1. monoclinic lutetium hafnate [#12]: r²SCAN electrons per atom (filled shells, O 2p) 4.9, band centre from the valence band top (filled shells, O 2p) -1.84 eV
2. La2Pd4AgSi3 [P-4m2]: r²SCAN mean Bader basin volume (La) 21.1 Å³, mean Bader basin volume (Pd) 20.4 Å³, mean Bader basin volume (Ag) 18.0 Å³, mean Bader basin volume (Si) 16.2 Å³
3. CaCuO2 [C2/m]: r2SCAN+U mean Bader basin volume (Ca) 11.0 Å³, mean Bader basin volume (Cu) 11.2 Å³, mean Bader basin volume (O) 13.2 Å³
4. C2H4CdN8O2 [P-1]: r2SCAN+rVV10 electrons per atom (filled shells, Cd 4d) 10, band centre from the valence band top (filled shells, Cd 4d) -6.47 eV, electrons per atom (filled shells, C 2p) 2.3, band centre from the valence band top (filled shells, C 2p) -6.01 eV, electrons per atom (filled shells, O 2p) 5.1, band centre from the valence band top (filled shells, O 2p) -4.23 eV
5. Rb3AgPu2Se6 [C2/m]: r2SCAN+rVV10 field gradient Vzz (Ag) 2.06 ×10²¹ V/m², field gradient's asymmetry (Ag) 0.03
6. ScPoAt [Pmmn]: r2SCAN+rVV10 electrons per atom (filled shells, Sc 3d) 1.7, band centre from the valence band top (filled shells, Sc 3d) -2.40 eV, electrons per atom (filled shells, Po 6p) 4.6, band centre from the valence band top (filled shells, Po 6p) -2.41 eV, electrons per atom (filled shells, At 6p) 5.3, band centre from the valence band top (filled shells, At 6p) -2.68 eV
7. triclinic C₁₂H₁₈O₄ [#2]: r2SCAN+rVV10 mean Bader basin volume (C) 7.5 Å³, mean Bader basin volume (H) 6.3 Å³, mean Bader basin volume (O) 16.2 Å³
8. RbVBr3 [P-3c1]: r2SCAN+U+rVV10 shifted to the HSE06 gap onset of direct absorption at 1 per μm 4.23 eV, computed onset above band gap 0.13 eV, onset of direct absorption at 10 per μm 5.16 eV, direct absorption at 589 nm 0.00 per μm, efficiency of an ideal solar cell 0.5 μm thick by direct absorption 0.0 %